Simulation summary

rVV10 gives a free-standing 2D crystal of Ti₂Sn₃Se₁₀ (C2/m, no. 12) (1-layer) (remark: doubtful) an electronic density of states near the Fermi level (within about 0.2 eV) of 0.236 states/eV per atom. vdW-DF3-opt2 gives the LaPdPb (101̄0) surface (P6̄2m, no. 189) (13.4 Å thick film) an electronic density of states near the Fermi level (within about 0.2 eV) of 0.582 states/eV per atom. HSE gives the (100) surface of Nb3Si2 (P4/mbm) (16.8 Å film) an electronic density of states near the Fermi level (within about 0.2 eV) of 0.454 states/eV per atom. vdW-DF-C09 predicts that the RuB (101̄0) surface (P6₃/mmc, no. 194) (4.9 Å thick film) has an electronic density of states near the Fermi level (within about 0.2 eV) of 0.629 states/eV per atom. GGA-PBEsol predicts that Sc3Sb2S (P-3m1) has an electronic density of states near the Fermi level (within about 0.2 eV) of 0.349 states/eV per atom. HISS gives the Fe₄Rh₅Cu (101) surface (P4/mmm, no. 123) (11.7 Å thick film) an electronic density of states near the Fermi level (within about 0.2 eV) of 0.179 states/eV per atom, a degree of spin polarisation around EF of -1.88 % and a largest atomic spin magnetic moment of 3.736 μB. HSE gives the Sc₆BiO₁₂ (112̄0) surface (R3̄, no. 148) (9.4 Å thick film) an electronic density of states near the Fermi level (within about 0.2 eV) of 0.408 states/eV per atom. GGA-PBEsol predicts that the SrPd₂Ge₂ (100) surface (I4/mmm, no. 139) (8.7 Å thick film) has an electronic density of states near the Fermi level (within about 0.2 eV) of 0.566 states/eV per atom. HISS predicts that Sc₂ZrO (P6₃/mmc, no. 194) has an electronic density of states near the Fermi level (within about 0.2 eV) of 0.657 states/eV per atom. r²SCAN+SOC gives Sc₄Ru₃Ga (R3̄m, no. 166) an electronic density of states near the Fermi level (within about 0.2 eV) of 0.479 states/eV per atom. GGA-PBEsol predicts that the (10-10) surface of Ir5Pd (P-3m1) (4.7 Å film) has an electronic density of states near the Fermi level (within about 0.2 eV) of 1.617 states/eV per atom. r²SCAN gives the (100) surface of LaScIn (P4/nmm) (9.4 Å film) (remark: doubtful: the cells may differ in a second way, such as a distortion that only some of them made, so their differences needn't come from the stated change) an electronic density of states near the Fermi level (within about 0.2 eV) of 1.356 states/eV per atom. r²SCAN+D3(BJ) gives the (100) surface of KAgF5 (C2/m) (8.5 Å film) an electronic density of states near the Fermi level (within about 0.2 eV) of 0.068 states/eV per atom. optB88-vdW gives a slab cut parallel to the (010) plane of MoPt₂Si₂Ge (approximately 9 Å thick, indexed in the unit cell of the ordered structure) an electronic density of states near the Fermi level (within about 0.2 eV) of 0.526 states/eV per atom. r²SCAN+D3(BJ) gives the Zr₆C₃N₂ (110) surface (C2/m, no. 12) (14.1 Å thick film) an electronic density of states near the Fermi level (within about 0.2 eV) of 0.396 states/eV per atom. LDA predicts that CaNiPN (P4/nmm, no. 129) has an electronic density of states near the Fermi level (within about 0.2 eV) of 0.399 states/eV per atom.